Q: What does rev-vdW-DF2 give for Mo4SSeTe6 [Pm] (+0.75% uniaxial strain parallel to [010])?
A: The volume is 24.0 Å³/atom.

Task: estimate the DFT-PBEsol result for Sn2Si3CGe4 [R3m] (under an applied pressure of 2 GPa).
Answer: computed band gap 0.00 eV

Task: estimate the PBE+U result for Gd3Pd4As4 [Pmmm].
Answer: net magnetic moment 1.96 μB/atom

Task: estimate the DFT-r2SCAN result for NaCd2 [Fd-3m] (remark: without LO-TO splitting).
Answer: highest zone-center phonon frequency 172 cm-1

Q: What does PET-MAD-S 1.6 (machine-learned potential) give for In4O4SSe [Pmmm] (ε_biax = +2% in the (001) plane, all other strains zero)?
A: The energy relative to the unstrained cell is 10.87 meV/atom and the mean in-plane stress, positive in tension is 4.812 GPa.

Q: What does DFT-PBEsol give for Zn2InGa3O8 [R-3m] (in the unit cell of Zn2InAl3O8)?
A: The mean electron effective mass is 0.25 m_e.

Task: estimate the HSE06@PBE result for a 2D form of HfSn2S5Se (in-plane strain: -1.5%, biaxial) (remark: doubtful).
Answer: electron affinity 5.25 eV

Q: What does DFT-PBEsol give for ZrRu2Nb2N5 [Imm2]?
A: The volume is 10.3 Å³/atom.

Q: What does WC give for Y2Se2Te [I-4m2] (remark: doubtful: it includes the strain energy of another functional's geometry)?
A: The formation energy is -1.50 eV/atom.

Q: What does DFT-r2SCAN give for Li4RuCo3O8 [R-3m] (remark: doubtful: it includes the strain energy of another functional's geometry)?
A: The formation energy is -1.64 eV/atom.

Task: estimate the RPBE result for ScGaP2 [P3m1] (remark: doubtful: it includes the strain energy of another functional's geometry).
Answer: formation energy -0.65 eV/atom

Task: estimate the EAM (force field) result for alpha-Ti [P63/mmc] (-1.6% biaxial strain in the (0001) plane).
Answer: energy relative to the unstrained cell 5.648 meV/atom and mean in-plane stress, positive in tension -3.422 GPa